First-principles data

## 2H-aluminium phosphide, at 1 GPa
PBEsol results
remark: without LO-TO splitting
top zone-centre optical mode: 439 cm-1